DFT results

Q: What does HSE06 hybrid DFT give for titanium at the gallium position (Ti_Ga) in zinc blende GaSb (space group F4̄3m, #216) (remark: an unsure finite-size correction; spin-orbit coupling matters here, and is left out; less sure for a partly filled d or f shell; this method missed its lab check)?
A: The transition level ε(0/-1) measured from the VBM is 0.52 eV and the transition level ε(0/-1) measured down from the CBM is 0.36 eV.

Task: estimate the DFT (PBEsol) result for Dy-doped, O-deficient anatase TiO₂ (2 Dy_Ti + 1 V_O in 8 f.u.) (most stable configuration found, cell and ions fully relaxed, P1 symmetry, ideal anatase axes (a ≤ b), single-domain response at fixed strain, T = 0 K) (remark: the same calculation in r2SCAN+rVV10 missed its lab check; the anatase cell is probably only metastable; the anatase cell is partly reconstructed).
Answer: dielectric constant along b between fields of ±1 MV/cm 25.6, P_ind along b (E = 1 MV/cm, stiffer sense) 1.99 μC cm⁻², energy stored per unit volume in a 1 MV/cm field along the stiffer of the ±b directions 0.97 J/cm³, P_ind along b at 1 MV/cm (softer field polarity) 2.37 μC cm⁻² and energy-storage density W at E = 1 MV/cm (E ∥ b, softer polarity) 1.24 J/cm³

Q: What does r2SCAN with semicore states give for an O atom (bonded to 3 Ga at 1.82 to 1.97 Å) in amorphous Ga₂O₃ (a-Ga₂O₃) (defect-free, melt-quenched sample 1) (remark: such values missed their lab check; a learned potential made the glass)?
A: The C_Q(¹⁷O) is 5.28 MHz.

Q: What does HSE06 hybrid DFT give for a pair made of interstitial hydrogen and tungsten at the indium position (Hᵢ–W_In) in InGaZnO₄ (space group P2/m, #10) (cation-ordered structure, In site coordinated by 6 O, average distance 2.19 Å, total magnetic moment 1 μB for q = +3 and 2 μB for q = +2) (remark: the pair isn't bound at some charges; such energies were too low in their lab check)?
A: The vertical photoionisation energy for electron release from charge state +2 is 1.49 eV and the vertical emission energy for radiative capture of a hole by the defect in charge state +2 is 1.53 eV.

Q: What does DFT (PBEsol) give for the Σ19 (116)[1-10] symmetric tilt grain boundary in diamond-cubic Si (remark: not checked against measurements; a lower structure may exist; may depend on the cell's size)?
A: The specific grain boundary energy is 0.797 J/m².

Task: estimate the transition-state theory on r2SCAN+rVV10 with PBEsol's prefactor result for a single Rh adatom on the Ir(110) surface (remark: this method missed its lab check on barriers; the program warned about an electronic state; the slab's magnetism may be an artefact).
Answer: jump rate per path in the next-easiest direction after the easiest at 25 °C 2.1e-14 s⁻¹, jump rate per path in the next-easiest direction after the easiest at 100 °C 3.2e-09 s⁻¹, jump rate per path in the next-easiest direction after the easiest at 250 °C 0.0026 s⁻¹ and jump rate per path in the next-easiest direction after the easiest at 400 °C 4.9 s⁻¹

Q: What does rev-vdW-DF2 give for AlBr₃ (space group P2₁/c, #14) (remark: not checked against measurements)?
A: The formation free energy at 200 °C including harmonic vibrational contributions, with solid Al and Br₂ gas at 1 bar as reference states is -1.050 eV/atom, the formation free energy at 300 °C including harmonic vibrational contributions, with solid Al and Br₂ gas at 1 bar as reference states is -0.996 eV/atom and the formation free energy at 400 °C including harmonic vibrational contributions, with solid Al and Br₂ gas at 1 bar as reference states is -0.943 eV/atom.

Q: What does optB88-vdW//rev-vdW-DF2 give for the reaction NiCp(NO)* → Ni(Cp)* + NO* on Ni(111) (remark: the same calculation in rev-vdW-DF2 missed its lab check)?
A: The Ea from the adsorbed reactant is 0.44 eV and the transition-state energy referenced to the vapour-phase reactant is -1.79 eV.